DFT results

At the transition-state theory on r2SCAN+rVV10 level, the reaction Mo(NtBu)2(NMe2)2 → Mo(NtBu)2(NMe2)* + NMe2* (Mo(NtBu)2(NMe2)2 = bis(tert-butylimido)bis(dimethylamido)molybdenum) at a full inhibitor layer of aniline (bound by aniline → C6H6N* + ½ H2; 2.0 per nm²), less one molecule per cell, on clean tungsten (110) surface (surface cell area 1.48 nm², p = 10 Pa) (remark: not checked against measurements; with estimated vibrations) shows a log10(r_net / s⁻¹) per site at 150 °C, competing reactions neglected of 4.2, a log10(r_net / s⁻¹) per site at 250 °C, competing reactions neglected of 4.1 and a log10(r_net / s⁻¹) per site at 350 °C, competing reactions neglected of 4.1.
At the transition-state theory on r2SCAN+rVV10 level, the reaction O-H* + Ru(EtCp)(NC4H4) → O-Ru(EtCp)* + pyrrole (Ru(EtCp)(NC4H4) = (ethylcyclopentadienyl)(pyrrolyl)ruthenium) on amorphous SiO₂ with a methylated surface, used as a model of SiOCH, having 2.8 Si-CH₃ and 1.4 OH per square nanometer (surface cell area 1.45 nm², p = 10 Pa) (remark: this method missed its lab check on sticking probabilities; one patch of a glass that a learned potential made; the slab may have a lower form) shows a log10(r_net / s⁻¹) per site at 150 °C, competing reactions neglected of -9.7, a log10(r_net / s⁻¹) per site at 250 °C, competing reactions neglected of -7.2, a log10(r_net / s⁻¹) per site at 350 °C, competing reactions neglected of -5.5 and a log10(r_net / s⁻¹) per site at 450 °C, competing reactions neglected of -4.4.
At the transition-state theory on optB88-vdW//r2SCAN+rVV10 level, the reaction [C2H3O2]* + Mo(C6H6)2 → [C2H3O2]Mo(C6H6)* + C6H6 at a full inhibitor layer of acetic acid (bound by AcOH + NH2* → C2H3O2* + NH3; 4.3 per nm²), less one molecule per cell, on amorphous Si₃N₄ with 4.3 NH₂ and 4.3 NH per 100 Å² of surface (surface cell area 1.16 nm², p = 10 Pa) (remark: not checked against measurements; a structure isn't fully relaxed; from a constrained structure, not a true saddle; its edge-sharing tetrahedra may be unusually reactive; one patch of a glass that a learned potential made; the separated products may be too high; the slab has a lower form; the true top may be higher; with estimated vibrations) shows a log10(r_net / s⁻¹) per site at 150 °C, competing reactions neglected of 2.4, a log10(r_net / s⁻¹) per site at 250 °C, competing reactions neglected of 1.9 and a log10(r_net / s⁻¹) per site at 350 °C, competing reactions neglected of 1.6.
At the transition-state theory on optB88-vdW//r2SCAN+rVV10 level, the reaction [C5H7O2]* + Ru(PhEt)(Et-chd) → [C5H7O2]Ru(PhEt)* + Et-chd (Ru(PhEt)(Et-chd) = (1-ethyl-1,4-cyclohexadiene)(ethylbenzene)ruthenium) at a full inhibitor layer of acetylacetone (enol) (bound by Hacac → C5H7O2* + ½ H2; 2.5 per nm²), less one molecule per cell, on clean ruthenium (0001) surface (surface cell area 1.57 nm², p = 10 Pa) (remark: not checked against measurements; from a constrained structure, not a true saddle; other bonds change too; the constraint may raise the top; the true top may be higher; with estimated vibrations) shows a log10(r_net / s⁻¹) per site at 150 °C, competing reactions neglected of -11.6, a log10(r_net / s⁻¹) per site at 250 °C, competing reactions neglected of -9.2 and a log10(r_net / s⁻¹) per site at 350 °C, competing reactions neglected of -7.8.
At the transition-state theory on HSE06-D3(BJ)//r2SCAN+rVV10 level, the reaction C6H4N3* + H* → benzotriazole at a full inhibitor layer of benzotriazole (bound by benzotriazole + OH* → C6H4N3* + H2O; 3.6 per nm²) on OH-terminated amorphous Al₂O₃ (7.2 OH nm⁻²) (simulation cell cross-section 1.11 nm²) (remark: r2SCAN+rVV10 missed its lab check on layers' densities and losses; one patch of a glass that a learned potential made; other bonds change too; the loss may only thin the layer; the slab has a lower form) shows a log10(r_net / s⁻¹) per site at 150 °C, competing reactions neglected of -0.9, a log10(r_net / s⁻¹) per site at 250 °C, competing reactions neglected of 2.7, a log10(r_net / s⁻¹) per site at 350 °C, competing reactions neglected of 5.0 and a log10(r_net / s⁻¹) per site at 450 °C, competing reactions neglected of 6.7.
According to transition-state theory on optB88-vdW//r2SCAN+rVV10, the reaction O-H* + Ru(EtCp)(dmpd) → O-Ru(EtCp)* + Hdmpd (Ru(EtCp)(dmpd) = (2,4-dimethylpentadienyl)(ethylcyclopentadienyl)ruthenium) on amorphous HfO2 with 6.7 OH per nm² (1.19 nm² cell, gas at 10 Pa) (remark: r2SCAN+rVV10 missed its lab check on sticking probabilities; one patch of a glass that a learned potential made) has a log10(r_net / s⁻¹) per site at 150 °C, competing reactions neglected of -2.4, a log10(r_net / s⁻¹) per site at 250 °C, competing reactions neglected of -0.3, a log10(r_net / s⁻¹) per site at 350 °C, competing reactions neglected of -0.5 and a log10(r_net / s⁻¹) per site at 450 °C, competing reactions neglected of -0.7.